First-principles data

DFT (PBEsol) predicts that OsLaGe$_{3}$ in I4mm, tetragonal has an incompressibility of 112 GPa.

r2SCAN+rVV10 predicts that Cd11Zn4IrTe16 in I-42m has an incompressibility of 46 GPa.

r2SCAN+rVV10 predicts that Zn$_{2}$SiTe$_{4}$ in I$\bar{4}$, tetragonal has an incompressibility of 40 GPa.

DFT (r2SCAN) gives Pd5Be4Zn in P4/mmm an incompressibility of 179 GPa.

r2SCAN+rVV10 gives KCs$_{2}$SbBr$_{6}$ in Fm$\bar{3}$m, cubic an incompressibility of 17 GPa.

r2SCAN+rVV10 gives ThBaTe$_{4}$ in C2/m, monoclinic an incompressibility of 41 GPa.

DFT (r2SCAN) predicts that SnTi$_{2}$CaO$_{6}$ in Amm2, orthorhombic has an incompressibility of 95 GPa.

DFT (r2SCAN) predicts that Nb$_{2}$Si in I4/mcm, tetragonal has an incompressibility of 200 GPa.